Computed values

compound & space group & system & method & remark & result \\
\hline
Sr2AuBi & - & (110) film, about 8 Å thick, with As for the outermost Bi & LDA & doubtful: the gap is so narrow that the bands may be crossed or inverted & computed minimum vertical band gap 0.325 eV \\
CuInO$_{3}$ & R3m, No. 160 & - & HSE06 & - & density of states N(E) averaged over approximately E$_{F}$ ± 0.2 eV 0.068 states/eV per atom \\
Cd$_{2}$Ge$_{2}$PBiAs$_{2}$ & C2, No. 5 & - & r²SCAN & doubtful: it includes the strain energy of another functional's geometry & enthalpy of mixing ΔH$_{mix}$ from the C2 end members Cd$_{2}$Ge$_{2}$PAs$_{3}$ and Cd$_{2}$Ge$_{2}$PBi$_{3}$ 16.26 meV atom⁻¹ \\
Mg$_{2}$Zn$_{3}$Ga$_{4}$ & Fmmm, No. 69 & (110) face, 8.8 Å thick & HSE06 & doubtful: the cells may differ in a second way, such as a distortion that only some of them made, so their differences needn't come from the stated change & WF 3.94 eV \\
MgScZr$_{2}$ & - & slab model of the (110) surface, ≈9 Å thick, Mg → Cd substitution at the outermost Mg sites & PBEsol & - & mean nearest-neighbour distance 3.003 Å; height difference Δz between the highest and lowest atoms 6.801 Å; d$_{NN}$ between a substituted site and the rest of the film 2.996 Å \\
Sr2SnSb2 & P4/mbm & - & PET-OMAD-S (machine-learned potential) & without LO-TO splitting & ω$_{max}$(Γ) 151 cm-1 \\
Sr4Zn & Pm-3m & neutral Sr vacancy (12-fold site), 35-atom cell, Sr-rich & LDA & doubtful: it includes the strain energy of another functional's geometry & ΔE$_{f}$ 1.04 eV \\
YPb$_{3}$ & Pm$\bar{3}$m, No. 221 & - & LDA & doubtful & density of states N(E) averaged over approximately E$_{F}$ ± 0.4 eV 0.469 states/eV per atom \\
Ti$_{4}$AlSnC$_{2}$ & P$\bar{6}$m2, No. 187 & - & OFR2 & - & density of states N(E) averaged over approximately E$_{F}$ ± 0.4 eV 0.423 states/eV per atom \\
K$_{2}$Li$_{2}$ZrTe$_{4}$ & C2, No. 5 & Sb$_\text{Zr}$ center, 1 of 4 replaced & r²SCAN & - & total spin moment per cell 1 Bohr magnetons; maximum site-projected spin moment 0.123 Bohr magnetons \\
Sr2TeI2 & P-3m1 & Cl substituting for Te, 1 in 7 & r²SCAN+D3(BJ) & doubtful & substitutional energy 0.54 eV \\
CdZnSeTe & Cc, No. 9 & (010) face, 8.6 Å thick & HSE06 & - & computed minimum vertical band gap 2.410 eV \\
AlBAs$_{2}$ & P1, No. 1 & neutral Al$_\text{B}$ center (site 1 of 3), relative to the pure elements, supercell of 24 atoms & PBEsol & - & ΔE$_{f}$ -0.49 eV \\
ordered Ge$_{0.5}$Si$_{0.5}$O$_{2}$ & P$\bar{4}$2$_{1}$m, No. 113 & (001) face, 16.7 Å thick & r²SCAN+D3(BJ) & doubtful: it includes the strain energy of another functional's geometry & surface formation energy 3.07 J/m² \\
NiB & C2/c, No. 15 & Cl$_\text{B}$ center, 1 of 16 replaced & r²SCAN & - & substitutional energy 4.80 eV \\
B2 RhAl & - & - & r²SCAN & - & density of states N(E) averaged over approximately E$_{F}$ ± 0.4 eV 0.322 states/eV per atom \\